Computed values

With HSE06 ΔSCF, we obtain for a Si atom (bonded to 1 H at 1.65 Å and 4 Si at 2.34 to 2.53 Å; bonded to the added H; 4.5 Å into the Si from the interface) at interstitial H (charge -1; 4.5 Å into the Si from the interface) in a stack of Si(110)–SiO2 interface (remark: atoms' shifts narrowly missed their lab check; one small model of the interface; the frozen core made Si's shifts 12% too large in test molecules) an EB(Si 2p, with defect) − EB(Si 2p, same atom without defect) of -0.52 eV.